At the HISS level, a Ga vacancy near the Al2O3/As-terminated In0.5Ga0.5As(001) interface (interface 2 (lower, As-terminated In0.5Ga0.5As (001) vs Al2O3), 2.4 Å into In0.5Ga0.5As, site with 4 As bonds) (remark: one site in one model; shallow levels aren't counted; the defect moves or rebonds away from this site) shows a stable charge state at the VBM of In0.5Ga0.5As of 3 e and a thermodynamically stable charge state at EF = E_CBM in In0.5Ga0.5As of 1 e.

At the PBEsol on HSE06 geometries level, an O vacancy (charge +2; 0.7 Å into the monoclinic HfO2 from the interface; nearest its centre are O at 2.1 Å, Hf at 2.1 Å and Hf at 2.2 Å) in a stack of (001)-oriented monoclinic HfO2 on amorphous SiO2 (remark: atoms' shifts narrowly missed their lab check; one small model of the interface) shows a defect-induced O 1s BE shift in the initial-state approximation (one atom, 2.1 Å from the defect center) of 1.35 eV, a defect-induced Hf 4f BE shift in the initial-state approximation (one atom, 2.1 Å from the defect center) of 1.14 eV, a defect-induced Hf 4f BE shift in the initial-state approximation (one atom, 2.2 Å from the defect center) of 1.21 eV, a defect-induced O 1s BE shift in the initial-state approximation (one atom, 2.3 Å from the defect center) of 0.97 eV, a defect-induced O 1s BE shift in the initial-state approximation (one atom, 2.5 Å from the defect center) of 0.82 eV and a defect-induced O 1s BE shift without final-state effects (one atom 2.6 Å from the defect center, 3rd highest signed value of the 3 site types there) of 0.72 eV.

At the RPBE + harmonic transition-state theory on rescaled rev-vdW-DF2 geometries and vibrations level, hydrogen in-diffusion at the ferromagnetic cobalt(0001) surface (adsorbed hydrogen at 10.5 atoms/nm² (5 per cell), the least strongly bound atom going from its preferred site ≤2.15 Å deep on to the preferred site 2.15–4.3 Å deep, co-adsorbates left on the surface, classical hopping without tunneling) (remark: not checked against measurements) shows a log10 k (k in s⁻¹) at 200 °C of 6.5, a log10 k (k in s⁻¹) at 300 °C of 7.7 and a log10 k (k in s⁻¹) at 400 °C of 8.5.

According to r²SCAN+rVV10, the band of the bend of IrH bonded to 9 Ir (the lower in wavenumber of 2 such; one mode per cell) at the reacting site before the step Me* + H* → CH4 (earlier: CH4 dissociates at a bond to H) on bare Ir(111) surface (1.0 nm² supercell) (remark: such values missed their lab check in r2SCAN+rVV10) has a harmonic frequency ω of 393 cm^-1 and a harmonic wavenumber ν̃ of the deuterated analogue (D instead of H) of 279 cm^-1.

According to optB86b-vdW on r²SCAN geometries, vacancy-mediated platinum diffusion in ZrC [#225] (C-site substitutional–vacancy pair, vacancy also on the C site) (remark: the same calculation in r2SCAN missed its lab check) has an extrinsic diffusion activation energy (fixed vacancy concentration) of 3.22 eV.

According to HISS, interstitial hydrogen in amorphous indium germanium oxide (In:Ge = 5:1) (sample #4 (155 atoms), Fermi level at the CBM, relative to ½H2) (remark: a learned potential made the glass; the activation energy is too high, to judge by measurements on In-Ga-Zn oxides) has a ΔEf(min) + ΔEm(long-range) for charge state +1 of 0.16 eV.

At the HSE06 level, rhodium at an interstitial site in alpha-Al2O3 [#167] (charge +1, spin 1, about S6 symmetry, nucleus: Al with 6 O at 1.83 to 2.06 Å, 2.84 Å from the atom with the most spin, mean of 6 alike) shows an e²qQ/h of ²⁷Al of 2.06 MHz, a η_EFG of 0.85, a net spin within the atom's Voronoi cell of -0.003 electrons, a local p-channel spin population (PAW-sphere projection) of -0.001 electrons and a d-orbital spin population in the atom's PAW sphere of -0.001 electrons.

At the rev-vdW-DF2 level, bond cleavage in CH3CH2I* to yield CH2CH2I* and H* on Ru(0001) with an acetylacetonate adlayer of 2.5 ligands nm⁻² (1.59 nm² cell, acac: acetylacetonate) (remark: the barrier may be too high, as the path starts above the reactants' lowest state) shows a C-H separation at the saddle point for the dissociating bond of 1.57 Å, an abs(ν_imag) at the TS, rigid slab of 908 cm^-1, a transition-state net Bader charge of the adsorbate of 0.01 e and a zero-point energy contribution to the forward activation barrier of -0.15 eV.

At the r²SCAN with semicore states level, a Zn atom (bonded to 4 O at 1.93 to 2.09 Å) (the higher in coupling of 2 such) in a-InGaZnO (In:Ga:Zn = 1:1:4) (defect-free, melt-quenched sample 6) (remark: such values missed their lab check; a learned potential made the glass) shows a ⁶⁷Zn quadrupolar coupling constant C_Q of 16.5 MHz.

According to harmonic transition-state theory on optB88-vdW//rev-vdW-DF2, the reaction C2H6* → 2 CH3* on Al-terminated Ni2Al3(10-11) (remark: the same calculation in rev-vdW-DF2 missed its lab check on barriers) has a log10 of the forward rate constant in s⁻¹ at 200 °C of -9.5, a log10 of the forward rate constant in s⁻¹ at 300 °C of -5.6, a log10 of the forward rate constant in s⁻¹ at 400 °C of -2.8, a lg(k_rev/s⁻¹) at 300 °C, site-normalised, unit coverages of -13.8 and a base-10 logarithm of the reactive sticking coefficient at 300 °C of -17.0.

According to PBEsol on HSE06 geometries, a defect pair of sulfur substituting for carbon and fluorine at an interstitial site in 4H-SiC (4H polytype, charge 0, spin 1/2, on the hexagonal site of C, about Cs symmetry, nucleus: S with 4 Si at 2.16 to 2.25 Å and 1 F at 2.26 Å, part of the defect, 2.16 Å from the atom with the most spin) (remark: probably depends on the cell's size; a mean over unlike nuclei or directions; the isotropic part lacks core polarization) has an isotropic component of the sulfur-33 hyperfine interaction of 51.1 MHz and a dipolar part T of the ³³S hyperfine tensor (A∥ = A_iso + 2T) of 1.69 MHz.

At the rev-vdW-DF2 level, a single Ir_Si substitution 0.6 Å below the Si-terminated (10-11) surface of hexagonal MoSi2 shows a vertical offset of Ir above the highest atoms of the clean substrate of -0.42 Å, a shift of Ir from its lattice site of 0.19 Å, a d_min(Ir–Si) of 2.41 Å, a d_min(Ir–Mo) of 2.71 Å, a Bader charge on Ir of -0.90 e and a largest atomic displacement in the host lattice of 0.18 Å.

At the r²SCAN+rVV10 level, a C atom (in a molecule with no bond to the surface; bonded to O and 2 C) of intact adsorbed acetone on Si(100)-(2×1), with one OH and one H on each dimer, and every OH on the same side of the row (coverage 0.85 per nm²) (remark: the surface is metastable, as it has a lower form; at best metastable, as a reacted form is lower) shows a r(C-O) of 1.23 Å, a length of the C–C bond of 1.49 Å and a Δz above the uppermost heavy atom of the adsorbate-free surface of 2.0 Å.

According to r²SCAN-D4//ωB97X-D3(BJ), the product complex of the gas-phase silylation WH2Cp2 + Si2Cl6 → WH(SiCl3)Cp2 + SiHCl3 (spin-zero state) (remark: not checked against measurements) has a relative enthalpy ΔH at 298 K (isolated reactants taken as zero) of -89.4 kJ/mol.

According to ωB97M-V//ωB97X-D3(BJ), gaseous WCl5(NiPr2) (name: pentachloro(diisopropylamido)tungsten) has a ΔE_relax (anion, neutral geometry → anion geometry) of -0.20 eV.

According to RPBE on rescaled r²SCAN geometries, an isolated 1.1 nm thick (100) slab of TaN [#225] (5-layer slab) (remark: this method missed its lab check on elements' work functions) has a work function Φ of 2.80 eV.

At the r²SCAN level, Sn migration along a Σ3 [1-10](112) symmetric tilt boundary of bcc-Mo (remark: this method missed its lab check) shows a diffusion activation energy along [1-10], including any defect formation of 3.96 eV, a diffusion activation energy along [11-1], including any defect formation of 3.69 eV, a change in diffusion activation energy from bulk to boundary (direction of lowest activation energy) of -0.46 eV and a difference between grain-boundary and bulk activation energies plus segregation energy (lowest-barrier direction) of -0.72 eV.

According to r²SCAN+rVV10, a 6-atom Co cluster on bare IrO2(110) (lowest form found, unreacted with the surface) (remark: this method missed its lab check; may include a change of the surface itself; rests on an intact structure that is metastable against reacting with the surface; the thin slab distorts) has an energy required to break up into separate 3- and 3-atom clusters on the surface of 0.17 eV.

At the r²SCAN+rVV10 level, a C atom (in C6H14N; bonded to H, N and 2 C; C-N 1.48 Å, C-C 1.53 Å) of the adsorbed product of the step SiH3* → SiH2* + H* (earlier: SiH3(NiPr2) dissociates at its bond to NiPr2) on bare (101) surface of anatase TiO2 (0.86 nm⁻² coverage) (remark: the product may have lower forms) shows a r(C-H) of 1.09 Å and a Δz above the uppermost heavy atom of the adsorbate-free surface of 2.1 Å.

At the optB88-vdW//rev-vdW-DF2 level, the reaction Si3H8* → SiH3SiH2* + SiH3* on Ru/Si-terminated CsCl-type RuSi(110) precovered with 7.2 Cl per nm² (0.97 nm² cell) (remark: the same calculation in rev-vdW-DF2 missed its lab check on clean surfaces' barriers; the surface itself rearranges; the layer rearranges into a higher form than its reference, and a lower one may exist; it may split as it lands; only an estimate, as no saddle converged) shows a barrier height from the adsorbed reactant to the transition state of 0.69 eV.

At the r²SCAN level, a vacancy of W next to interstitial H in 2H-WSe2 [P63/mmc] (2H polytype, at the measured lattice, charge -2, Cs but nearly C2v symmetry, local vibrational mode: the 3rd highest of 3, a bend or wag of H across its bonds to W and W) shows a proportion of the vibrational mode's kinetic energy localised on the hydrogen of the defect of 0.99 and a vibration angle of the defect's H atom with respect to the c-axis of 0 °.

According to PBEsol on r²SCAN geometries, Li migration by the vacancy mechanism in RhAl [Pm-3m] (on Al's site, paired with a vacancy of Al) (remark: not checked against measurements; may not be converged with the cell's size) has a binding energy of the solute–vacancy pair (positive values mean binding) of -0.19 eV.

At the ωB97X-D3(BJ) level, the precursor complex in the gas-phase ligand metathesis of RhF6 with Zn(C2H5)2 giving Rh(C2H5)F5 and Zn(C2H5)F (2S + 1 = 4) shows an entropy difference ΔS vs. free reactants (298 K, 1 bar) of -117.4 J/(mol K), a r(F-Zn) for the shorter additional inter-reactant bond of 2.00 Å, a F–Zn Mayer bond order (shorter extra bond linking the reactants) of 0.37, a F–Zn bond length for the longer additional bond between the two reactants of 2.01 Å, a MBO(F–Zn) for the longer additional inter-reactant bond of 0.37 and a net Hirshfeld charge on the first reactant moiety of -0.95 e.

At the HSE06+D3(BJ)//r²SCAN+rVV10 level, the Re cluster of 6 atoms on β-Si3N4(10-10) carrying 4.5 NH2/nm² and 4.5 NH/nm² (not reacted with the substrate) (remark: the same calculation in r2SCAN+rVV10 missed its lab check; may include a change of the surface itself) shows a total energy difference, heaped or upright configuration minus flat-lying configuration of -4.72 eV.

According to r²SCAN+rVV10, a Ga atom (in C4H10Ga; bonded to 2 C, and to Ge of the surface) of reacted GaEt3 (split into C4H10Ga (on Ge) and C2H5 (on Si)) on clean, dimerized Si0.5Ge0.5(100) with p(2x2) dimer buckling (0.82 nm⁻² coverage) (remark: one random arrangement of the alloy; other products may be lower) has a r(Ga-C) of 1.97 Å, a length of the Ga-Ge bond to the substrate of 2.42 Å and a Δz above the uppermost heavy atom of the adsorbate-free surface of 1.5 Å.

At the r²SCAN level, an O atom (neighbours Ga at 1.92 Å (which has 6 O), In at 2.03 Å (4 O), In at 2.20 Å (6 O); 3.03 Å from the defect) at an O vacancy (charge 0; the missing O was bonded to 1 In and 2 Ga; nearest metals In at 1.3 Å, Ga at 1.6 Å, In at 3.5 Å, Ga at 3.5 Å and Ga at 3.5 Å) in amorphous oxide of In and Ga in the atomic ratio 1:1 (remark: such values missed their lab check; a learned potential made the glass; includes a lasting rearrangement of the glass) shows a ¹⁷O quadrupole coupling C_Q (eQV_zz/h) of 6.12 MHz and a quadrupolar asymmetry of 0.83.

At the r²SCAN level, an O atom (bonded to 1 In and 3 Zn; 1.75 Å from the defect) at an O vacancy (charge +2; the missing O was bonded to 2 In and 2 Zn; nearest metals Zn at 1.8 Å, In at 2.6 Å, Zn at 2.6 Å, In at 2.7 Å and In at 3.4 Å) in amorphous In-Ga-Zn oxide (In:Ga:Zn = 2:1:3) (remark: not checked against measurements; a learned potential made the glass; includes a lasting rearrangement of the glass; without the cell's charged background, about 0.2 eV higher per unit of positive charge; with the core hole its sign may differ) shows a ΔEB(O 1s, initial state) with respect to the pristine-film O average of 0.31 eV and an initial-state oxygen 1s core-electron binding energy minus that of the same atom without the defect of -0.19 eV.

At the HSE06 on r²SCAN+rVV10 geometries level, polar orthorhombic ZrO2 with Ti substituting for 12.5% of the cations ((111) film, -2% biaxial strain, Zr28Ti4O64 SQS cell, homogeneous polarization switching with polar and spacer layers interchanged) (remark: not checked against measurements) shows a polarization switching barrier of 22.3 meV per formula unit.

At the r²SCAN+rVV10 level, the band of the bend of GeH bonded to three Ge (4 modes per cell) beside the reacting site before the step Si2H6(g) → Si2H5* + H* (at two bonded surface atoms (bare Ge and bare Ge)) on otherwise H-covered Ge(110) (1.4 nm² cell) shows a harmonic vibrational frequency (intensity-weighted average) of 576 cm^-1 and a harmonic wavenumber ν̃ of the deuterated analogue (D instead of H) of 411 cm^-1.

According to r²SCAN+rVV10, antipolar orthorhombic (Pbca) HfO2 with La on 12.5% of the cation sites and compensating vacancies on 3.12% of the O sites, with the dopants filling adjacent cation planes in turn, normal to the polar phase's a axis (variable-cell relaxation to zero stress, Hf28La4O62 supercell) has a volume per cation site of 34.35 Å^3.

At the LDA level, wurtzite-structure AlN with an overall cation-site Y fraction of 25% and the dopants placed only in every other basal plane (stress-free conditions, Al36Y12N48 computational cell, concerted polarization reversal of the whole cell via the layered hexagonal geometry) shows a spontaneous polarisation along c, taken as half the switched charge of 117.2 μC/cm².

According to HSE06, a defect pair of lithium substituting for gallium and manganese substituting for gallium in GaN (charge +1, spin 1/2, about Cs symmetry, nucleus: Mn with 4 N at 1.72 to 1.83 Å, part of the defect and with the most spin) (remark: transition-metal guests' couplings missed their lab check; the ground state is unsure; may not be the lowest state of this charge; may be spin-contaminated; the orbital term is left out, and may be large) has a principal value of A(⁵⁵Mn) with the smallest absolute value of -70.2 MHz, a ⁵⁵Mn A-tensor principal component (middle by magnitude) of -149 MHz, a ⁵⁵Mn principal hyperfine coupling constant (largest in magnitude) of -231 MHz and a core-polarisation part of the ⁵⁵Mn Fermi contact term of -536 MHz.